Computed values

rhombohedral AgRb2SbI6 in R-3; r2SCAN+rVV10; density-of-states mass of the electrons 0.67 mₑ; electron mass in the lightest direction 0.29 mₑ; electron mass in the heaviest direction 0.34 mₑ; electrons' distance to the next band at their edge 1.85 eV; density-of-states mass of the holes 1.07 mₑ; hole mass in the lightest direction 0.39 mₑ